{"compound": "Si(100)-(2×1), with one H on each dimer atom", "system": "surface Si atom (bonded to 3 Si, and to Ir of the adsorbate; 0.2 Å above the adsorbate-free surface's top heavy atom) beside the adsorbed product of the step Si-H* + Ir(acac)3 → Si-Ir(acac)2* + Hacac, coverage 0.85 per nm²", "method": "PBEsol ΔSCF on r2SCAN+rVV10 geometries", "remark": "its lab check passed, but had no case like this; the product may have lower forms", "Si 2p3/2 core-level binding energy (CLBE, from the surface's pre-adsorption vacuum level, aligned to one measured peak) [eV]": 104.41, "binding energy offset of the silicon 2p3/2 photoemission peak from the substrate's own peak [eV]": 0.42}
{"compound": "gaseous trichloro(methyl)silane (SiMeCl3)", "system": "Si atom (bonded to C and 3 Cl), isolated molecule", "method": "HSE06 ΔSCF on r2SCAN+rVV10 geometries", "Si 2p3/2 BE (vs. E_vac, one-point calibration to experiment) [eV]": 109.22, "Si 2p3/2 BE shift from Si with 4 bonded H neighbors in SiH4 vapor [eV]": 2.12}
{"compound": "bare CoSi2(111), ending in a Si-Co-Si trilayer", "system": "Si atom (bonded to 3 C and N) of intact adsorbed SiMe3(NMe2), coverage 0.91 per nm²", "method": "r2SCAN ΔSCF on r2SCAN+rVV10 geometries", "remark": "its lab check passed, but had no case like this; the hole is probably overscreened in this small cell", "Si 2p3/2 binding energy (referenced to the Fermi level, calibrated to one measured line) [eV]": 101.20, "binding energy offset of the silicon 2p3/2 photoemission peak from the substrate's own peak [eV]": 1.82, "relaxation contribution to the Si 2p3/2 chemical shift with respect to the substrate peak [eV]": 1.72}
{"compound": "a-SiO2 (4.1 Si-CH3/nm²)", "system": "surface Si atom (bonded to 2 O and C, and to F of the adsorbate; 1.9 Å below the adsorbate-free surface's top heavy atom) beside reacted BF3 (split into CH3BF2 (with CH3 from the slab, with no bond to the surface) and F (on Si)), coverage 0.69 per nm²", "method": "r2SCAN ΔSCF on r2SCAN+rVV10 geometries", "remark": "its lab check passed, but had no case like this; one small patch, and a learned potential made the glass; other products may be lower", "Si 2p3/2 core-level binding energy (CLBE, from the surface's pre-adsorption vacuum level, aligned to one measured peak) [eV]": 107.74, "binding energy offset of the silicon 2p3/2 photoemission peak from the substrate's own peak [eV]": -0.35, "Si 2p3/2 BE shift from the substrate line (initial-state part only) [eV]": -0.46, "relaxation contribution to the Si 2p3/2 chemical shift with respect to the substrate peak [eV]": 0.11}
{"compound": "H-terminated Si0.5Ge0.5(100)-(2×1) (one H per dimer atom)", "system": "surface Si atom (bonded to 3 Ge, and to C of the adsorbate; level with the adsorbate-free surface's top heavy atom) beside reacted CH2 (turned into CH3 (with H from the slab, on Si)), coverage 0.82 per nm²", "method": "HSE06 ΔSCF on r2SCAN+rVV10 geometries", "remark": "one random arrangement of the alloy; other products may be lower", "Si 2p3/2 core-level binding energy (CLBE, from the surface's pre-adsorption vacuum level, aligned to one measured peak) [eV]": 104.24, "binding energy offset of the silicon 2p3/2 photoemission peak from the substrate's own peak [eV]": 0.24}
{"compound": "bare amorphous InGaZnO4", "system": "Si atom (in C6H18N3Si; bonded to 3 N, and to O of the surface) of reacted SiH(NMe2)3 (split into C6H18N3Si (on O and Zn) and H (on Ga)), coverage 0.86 per nm²", "method": "r2SCAN ΔSCF on r2SCAN+rVV10 geometries", "remark": "its lab check passed, but had no case like this; one small patch, and a learned potential made the glass; other products may be lower", "Si 2p3/2 core-level binding energy (CLBE, from the surface's pre-adsorption vacuum level, aligned to one measured peak) [eV]": 107.48}
{"compound": "pristine RuAl (110) facet", "system": "Si atom (bonded to 2 H and 2 Cl) of intact adsorbed SiH2Cl2, coverage 1.00 per nm²", "method": "PBEsol ΔSCF on r2SCAN+rVV10 geometries", "remark": "its lab check passed, but had no case like this; at best metastable, as a reacted form is lower", "Si 2p3/2 binding energy (referenced to the Fermi level, calibrated to one measured line) [eV]": 102.23}
{"compound": "β-Si3N4(0001) with 6.0 NH2 and 6.0 NH per nm²", "system": "Si atom (in SiH2; bonded to 2 H, and to N of the surface) of the adsorbed product of the step N-SiH3* + H → N-SiH2* + H2 (earlier: SiH3(NiPr2) binds at N-H and loses NiPr2 as HNiPr2), coverage 0.67 per nm²", "method": "PBEsol ΔSCF on r2SCAN+rVV10 geometries", "remark": "its lab check passed, but had no case like this; the product may have lower forms; less sure, as electrons probably drifted into a level that the hole pulls down", "Si 2p3/2 core-level binding energy (CLBE, from the surface's pre-adsorption vacuum level, aligned to one measured peak) [eV]": 104.63, "binding energy offset of the silicon 2p3/2 photoemission peak from the substrate's own peak [eV]": 0.08}
{"compound": "bare TiSi2 (001) substrate (C54 phase)", "system": "Si atom (in H7NSi3; bonded to 3 H and N, and to Ti of the surface) of reacted trisilylamine (split into H8NSi3 (on Si and Ti) and H (on Si and Ti)), coverage 0.64 per nm²", "method": "PBEsol ΔSCF on r2SCAN+rVV10 geometries", "remark": "its lab check passed, but had no case like this; the thin slab distorts; the surface is metastable, as it has a lower form; other products may be lower", "Si 2p3/2 binding energy (referenced to the Fermi level, calibrated to one measured line) [eV]": 101.21, "binding energy offset of the silicon 2p3/2 photoemission peak from the substrate's own peak [eV]": 2.06}
{"compound": "pristine TiN (100) facet", "system": "Si atom (in H9NSi3; bonded to 2 H and N, and to N of the surface) of reacted trisilylamine (rearranged), coverage 0.86 per nm²", "method": "PBEsol ΔSCF on r2SCAN+rVV10 geometries", "remark": "its lab check passed, but had no case like this; other products may be lower", "Si 2p3/2 binding energy (referenced to the Fermi level, calibrated to one measured line) [eV]": 101.69}
{"compound": "Ru(0001), with a quarter layer of O in hcp hollows (2×2)", "system": "Si atom (in C3H9Si; bonded to 3 C, and to O of the surface) of reacted SiMe3Cl (split into C3H9Si (on O) and Cl (on Ru)), coverage 0.99 per nm²", "method": "RPBE ΔSCF on r2SCAN+rVV10 geometries", "remark": "its lab check passed, but had no case like this; other products may be lower", "Si 2p3/2 binding energy (referenced to the Fermi level, calibrated to one measured line) [eV]": 100.45}
{"compound": "clean Mo(110)", "system": "Si atom (bonded to N and 3 C; one of 2 alike) of intact adsorbed SiMe3(NHSiMe3), coverage 0.89 per nm²", "method": "PBEsol ΔSCF on r2SCAN+rVV10 geometries", "remark": "its lab check passed, but had no case like this; the hole is probably overscreened in this small cell", "Si 2p3/2 binding energy (referenced to the Fermi level, calibrated to one measured line) [eV]": 101.14}
{"compound": "gaseous trichlorosilane (SiHCl3)", "system": "Si atom (bonded to H and 3 Cl), isolated molecule", "method": "r2SCAN ΔSCF on r2SCAN+rVV10 geometries", "Si 2p3/2 BE (vs. E_vac, one-point calibration to experiment) [eV]": 109.55, "Si 2p3/2 BE shift from Si with 4 bonded H neighbors in SiH4 vapor [eV]": 2.45, "initial-state contribution to the silicon 2p3/2 chemical shift from silicon with 4 bonded hydrogen neighbours in SiH4 vapour [eV]": 2.94, "core-hole screening part of the Si 2p3/2 CLS relative to Si coordinated to 4 H in an isolated SiH4 molecule [eV]": -0.49}
{"compound": "bare NiSi(010), in the setting Pnma, whose b is the shortest axis", "system": "surface Si atom (bonded to 4 Ni and Si, and to I of the adsorbate; level with the adsorbate-free surface's top heavy atom; one of 2 alike) beside intact adsorbed SiH2I2, coverage 0.89 per nm²", "method": "r2SCAN ΔSCF on r2SCAN+rVV10 geometries", "remark": "its lab check passed, but had no case like this; the thin slab distorts; the surface is metastable, as it has a lower form; partly dissociated, with a bond stretched by over 18%; at best metastable, as a reacted form is lower", "Si 2p3/2 binding energy (referenced to the Fermi level, calibrated to one measured line) [eV]": 99.64, "binding energy offset of the silicon 2p3/2 photoemission peak from the substrate's own peak [eV]": 0.08, "Si 2p3/2 BE shift from the substrate line (initial-state part only) [eV]": 0.14, "relaxation contribution to the Si 2p3/2 chemical shift with respect to the substrate peak [eV]": -0.06}
{"compound": "gaseous octamethylcyclotetrasiloxane (OMCTS)", "system": "Si atom (bonded to 2 O and 2 C; one of 4 alike), isolated molecule", "method": "HSE06 ΔSCF on r2SCAN+rVV10 geometries", "Si 2p3/2 BE (vs. E_vac, one-point calibration to experiment) [eV]": 106.90, "Si 2p3/2 BE shift from Si with 4 bonded H neighbors in SiH4 vapor [eV]": -0.20}
{"compound": "clean α-Al2O3(0001)", "system": "Si atom (in Cl5Si2; bonded to 3 Cl and Si) of reacted Si2Cl6 (split into Cl5Si2 (on Al and O) and Cl (on Al)), coverage 0.73 per nm²", "method": "PBEsol ΔSCF on r2SCAN+rVV10 geometries", "remark": "its lab check passed, but had no case like this; other products may be lower", "Si 2p3/2 core-level binding energy (CLBE, from the surface's pre-adsorption vacuum level, aligned to one measured peak) [eV]": 107.28}
{"compound": "gaseous silicon tetrabromide (SiBr4)", "system": "Si atom (bonded to 4 Br), isolated molecule", "method": "RPBE ΔSCF on r2SCAN+rVV10 geometries", "Si 2p3/2 BE (vs. E_vac, one-point calibration to experiment) [eV]": 109.33, "Si 2p3/2 BE shift from Si with 4 bonded H neighbors in SiH4 vapor [eV]": 2.23}
{"compound": "H-terminated 4H-SiC(0001) (one H per surface Si)", "system": "surface Si atom (bonded to 3 C, and to O of the adsorbate; level with the adsorbate-free surface's top heavy atom; one of 2 alike) beside reacted O3 (split into OH (with H from the slab, on Si) and HO2 (with H from the slab, on Si)), coverage 1.02 per nm²", "method": "PBEsol ΔSCF on r2SCAN+rVV10 geometries", "remark": "other products may be lower", "Si 2p3/2 core-level binding energy (CLBE, from the surface's pre-adsorption vacuum level, aligned to one measured peak) [eV]": 105.83, "binding energy offset of the silicon 2p3/2 photoemission peak from the substrate's own peak [eV]": 0.25}
{"compound": "clean Rh(111)", "system": "Si atom (in C6H14NSi; bonded to N, and to 3 Rh of the surface) of reacted SiH3(NiPr2) (split into C6H14NSi (on Rh) and 3 × H (on Rh)), coverage 1.01 per nm²", "method": "RPBE ΔSCF on r2SCAN+rVV10 geometries", "remark": "its lab check passed, but had no case like this; other products may be lower", "Si 2p3/2 binding energy (referenced to the Fermi level, calibrated to one measured line) [eV]": 99.36}